Simulation summary

* amorphous SiO<sub>2</sub> structure of typical density obtained via bond-switching moves, one CH4 molecule, single-cell bottleneck in a ring containing 8 silicon and 8 oxygen atoms, center-to-nearest-atom distance 2.13 Å in the pristine glass, closest approach 2.18 Å between H and O: PBE0-D3(BJ) on r2SCAN+rVV10 geometries (remark: not checked against measurements; the glass is a bond-switching model) activation energy of permeability (peak of the lowest-barrier path across the glass, gas-phase reference) 1.38 eV, migration barrier from the lowest-energy site to the highest saddle point on the most favorable path through the glass 1.69 eV
* Ti-site Ru in amorphous Ti<sub>42</sub>C<sub>17</sub>N<sub>41</sub>, averaged over sites: DFT (r2SCAN) (remark: a learned potential made the glass) q<sub>Bader</sub>(Ru) 0.84 e, Bader region volume of the Ru atom 13.3 Å^3, magnetic moment of Ru 0.0 μ_B, shortest Ru–X distance (X = any atom) 1.96 angstrom
* free-standing θ-Al<sub>2</sub>O<sub>3</sub>(001) slab (C2/m) with 6 cation layers, indexed on a 11.8 × 2.9 × 5.6 Å cell, 2×1 cell, with 2 × (O replaced by 2 F) on each face per 34 Å² cell: r2SCAN+rVV10 (remark: not checked against measurements) cation sublattice layer spacing L1–L2 (L1 at the surface, both faces averaged) 2.615 angstrom, cation sublattice layer spacing L2–L3 (L1 at the surface, both faces averaged) 2.842 angstrom, cation sublattice layer spacing L3–L4 (L1 at the surface, both faces averaged) 2.606 angstrom
* HfCl4 adsorbed on hydroxylated bixbyite In2O3(111), with 3.4 bridging OH per nm², coverage 0.56 per nm², reacted: split into HfCl3 (on In and O) and Cl (on In), 1 Hf-Cl bond opened: RPBE-D3//r2SCAN+rVV10 (remark: not checked against measurements; other products may be lower) energy change on reactive adsorption of the gas-phase molecule (negative if exothermic) -2.64 eV
* Ga-Zn-O in the amorphous phase (Ga:Zn at. ratio 5:1), Ga atom (bonded to 4 O; 3.68 Å from the defect) at interstitial H (charge -1; as H on metal; nearest metals Ga at 1.5 Å, Ga at 2.0 Å, Ga at 3.2 Å, Zn at 3.3 Å and Ga at 3.6 Å): HSE06 on r2SCAN geometries (remark: such values missed their lab check; a learned potential made the glass; usually not the lowest form at this charge; includes a lasting rearrangement of the glass) ⁷¹Ga quadrupolar coupling constant C_Q 23.2 MHz
* the reaction MoCl5* + SiH3* → MoCl4* + SiH3Cl* on Si-terminated tetragonal MoSi2(112): harmonic transition-state theory on optB88-vdW//rev-vdW-DF2 (remark: the same calculation in rev-vdW-DF2 missed its lab check on barriers; only an estimate, as no saddle converged; further bonds break past the saddle) log10(k<sub>f</sub>/s⁻¹) at 200 °C, per site at unit coverages -4.6, log10(k<sub>f</sub>/s⁻¹) at 300 °C, per site at unit coverages -1.6, log10(k<sub>f</sub>/s⁻¹) at 400 °C, per site at unit coverages 0.5, common logarithm of the rate constant of the back reaction in s⁻¹ per site, at 300 °C and unit coverages 2.3
* the reaction cyclo[CH2CH2CH2CHCH]* → cyclo[CH2CH2CHCHCH]* + H* on Mo(111): optB88-vdW//rev-vdW-DF2 (remark: not checked against measurements) ΔE<sub>rxn</sub> (species adsorbed separately) -0.19 eV
* low-density amorphous structure of InGaZnO<sub>4</sub> at 5.53 grams per cubic centimetre, Zn atom (bonded to 5 O; to 3 O without the defect; 2.60 Å from the defect) at interstitial H (charge +1; as a hydroxyl; nearest metals Ga at 2.3 Å, Zn at 2.6 Å, Zn at 2.9 Å, Zn at 3.6 Å and Zn at 3.6 Å): HSE06 on r2SCAN geometries (remark: such values missed their lab check; a learned potential made the glass; includes a lasting rearrangement of the glass) ⁶⁷Zn C_Q 30.3 MHz
* free-standing 1T-SnS<sub>2</sub> monolayer with Se at the S site: r2SCAN+rVV10 (remark: not checked against measurements) E<sub>form</sub> of the neutral defect relative to elemental solid Se and α-S 0.16 eV
* t-HfO<sub>2</sub> (001) slab in vacuum (P42/nmc, 6 cation layers), indexing cell 3.6 Å × 3.6 Å × 5.2 Å, H<sub>2</sub>O uptake of 1 per 25 Å² per side: r2SCAN on r2SCAN+rVV10 geometries (remark: not checked against measurements; the film left that phase as it relaxed, and what it became depends on the search; sensitive to the arrangement of H) absolute difference in E<sub>vac</sub> between the top and bottom surfaces 0.00 eV
* SiHBr_ads → SiBr_ads + H_ads on silicon-terminated TiSi<sub>2</sub>(111) with the C54 structure: harmonic transition-state theory on rev-vdW-DF2 (remark: this method missed its lab check on barriers) log10 of the rate constant of the forward reaction in s⁻¹ at 200 °C 8.3, log10 of the rate constant of the forward reaction in s⁻¹ at 300 °C 9.1, log10 of the rate constant of the forward reaction in s⁻¹ at 400 °C 9.7, common logarithm of the rate constant of the back reaction in s⁻¹ per site, at 300 °C and unit coverages 9.4
* nitrogen incorporated in place of oxygen in an amorphous In-Zn-O network (In-to-Zn ratio of 1 to 1), former O site (originally 3 × Zn at 1.92/1.96/2.04 Å, 1 × In at 2.21 Å), E<sub>F</sub> at CB edge, vs. 1/2 N<sub>2</sub> and 1/2 O<sub>2</sub>: hybrid DFT (HSE06) (remark: a learned potential made the glass; not checked against measurements, and a related check on crystals missed; one site in one model; includes a lasting rearrangement of the glass) energy of formation for charge state +1 4.52 eV
* Ruddlesden-Popper phase Sr<sub>3</sub>Zr<sub>2</sub>O<sub>7</sub>, stress-free, space group Cmc21, the ideal Ruddlesden-Popper cell's axes a ≤ b, single domain at 0 K and fixed strain: DFT (LDA) (remark: not checked against measurements) static relative permittivity ε<sub>r</sub> (lowest principal value) 18.0, middle principal value of the diagonalised static permittivity tensor 26.4, largest principal static dielectric constant 32.2
* amorphous Ga2O3, Ga atom (neighbours O at 1.91, 1.98, 2.01, 2.03 and 2.29 Å; nearest metal Ga at 2.81 Å; 1.71 Å from the defect) with the most spin in its sphere at an O vacancy (charge +1; the missing O was bonded to 3 Ga; nearest metals Ga at 1.7 Å, Ga at 2.0 Å, Ga at 2.8 Å, Ga at 3.1 Å and Ga at 3.4 Å): DFT (r2SCAN) (remark: a learned potential made the glass; it may ionize in a larger cell; this form is never the stable one in HSE06) N<sub>s</sub>↑ − N<sub>s</sub>↓ in the atom's PAW sphere 0.084 electrons, n<sub>p</sub>↑ − n<sub>p</sub>↓ within the atomic PAW sphere 0.050 electrons, d-orbital spin population in the atom's PAW sphere 0.007 electrons
* amorphous Ta<sub>2</sub>O<sub>5</sub> surface with an OH density of 4.7 nm⁻², reaction [C4H9O3P]H* + Ru(EtCp)2 → [C4H9O3P]Ru(EtCp)* + EtCpH (Ru(EtCp)2 = bis(ethylcyclopentadienyl)ruthenium) at a full inhibitor layer of butylphosphonic acid (bound by BuPO3H2 + OH* → PC4H10O3* + H2O; 4.7 per nm²), less one molecule per cell,, surface cell area 1.27 nm²: ωB97M-V//r2SCAN+rVV10 (remark: not checked against measurements; one patch of a glass that a learned potential made; the reference layer relaxed to a lower form; the separated products may be too high; the slab has a lower form) ΔE<sub>rxn</sub> (separated reactants → separated products) 1.86 eV
* In-Ga-O in the amorphous phase (In:Ga at. ratio 1:5), O atom (bonded to 3 Ga at 1.85 to 2.06 Å), quenched structure 2, no defects: HSE06 on r2SCAN geometries (remark: such values missed their lab check; a learned potential made the glass) ¹⁷O quadrupolar coupling constant C_Q 3.35 MHz
* ruthenium (No. 194), (11-28) facet, off-cut from (0001), not reconstructed: DFT-PBEsol (remark: not checked against measurements) work function 4.59 eV; vs experiment: Ru (hexagonal close packed, P63/mmc): work function = 4.71 eV
* first transition state for Si-O bond cleavage by H<sub>3</sub>PO<sub>4</sub> with H<sub>3</sub>O⁺ in the SiO<sub>2</sub> cluster model SiF<sub>3</sub>-OSi(OH)<sub>3</sub> in water, 3 further explicit waters, etchant at 1 mol/L, its parts already together, associative path; at this point: Si-O forms and H transfer: B3LYP-D4/C-PCM r(Si–O_leaving) 1.605 angstrom, modulus of the imaginary frequency ω<sub>i</sub> 165 cm⁻¹, incipient Si–O bond length 2.234 angstrom, angle between the forming bond and the leaving-group bond 85 deg
* gaseous InEt2Cl, name: chlorodiethylindium: PBE0-D3(BJ)//ωB97X-D3(BJ) (remark: not checked against measurements) VIE 8.84 eV, first adiabatic ionization energy 8.14 eV, adiabatic electron affinity (AEA) 0.85 eV, vertical detachment energy of the anion 1.72 eV
* Cu<sub>3</sub>Ga<sub>8</sub>Lu<sub>3</sub> (No. 71), r²SCAN geometry, a < b < c setting: hybrid DFT (HSE06) Sharvin conductance per unit area through the (111) plane 0.292 ×10¹⁵ S/m²
* gas-phase dissociative electron attachment e⁻ + AlMe2(OPh) → AlMe2 + OPh⁻: PBE0-D3(BJ)//ωB97X-D3(BJ) (remark: not checked against measurements) reaction threshold energy from thermochemistry at 0 K 1.98 eV
* otherwise hydrogen-terminated 4H-SiC(000-1) surface with steps one bilayer high, reaction C3H8(g) → CH(CH3)2* + H* (dissociative adsorption; CH(CH3)2 goes to the Si atom and H to the C atom) at an atom of a step's edge and the lower terrace's nearest (bare Si and bare C), 2.62 nm² supercell: HSE06-D3(BJ)//r2SCAN+rVV10 (remark: r2SCAN+rVV10 missed its lab check on barriers) forward reaction barrier from the adsorbed state 0.56 eV, E<sub>TS</sub> − E(separated reactants) 0.13 eV, backward reaction barrier 2.99 eV, E<sub>a</sub>,overall (largest energy increase from any state to a later one) 0.56 eV
* Al(CH3CH(CH2)CH3)(CH3CH(CH3)O) adsorbed on Al-terminated γ-TiAl(110): rev-vdW-DF2 shortest adsorbate-to-substrate Al–Ti bond distance 2.69 angstrom, nearest-neighbour distance from adsorbate Al to surface Al 2.79 angstrom, shortest adsorbate-to-substrate O–Al bond distance 1.89 angstrom, Al–C bond length in the adsorbate 2.00 angstrom, d<sub>max</sub>(C-C) within the adsorbate 1.54 angstrom, Al–O bond length in the adsorbate 1.88 angstrom
* amorphous Ga-Zn oxide (Ga:Zn = 1:1), Zn atom (bonded to 4 O; 3.97 Å from the defect) at interstitial H (charge -1; as a hydroxyl; nearest metals Ga at 2.2 Å, Ga at 2.4 Å, Zn at 2.4 Å, Zn at 2.6 Å and Zn at 2.7 Å): LAK on r2SCAN geometries (remark: such values missed their lab check; a learned potential made the glass; metals trap two of the electrons, and in HSE06 such forms are almost never as stable as charge +1; includes a lasting rearrangement of the glass) ⁶⁷Zn C_Q 18.1 MHz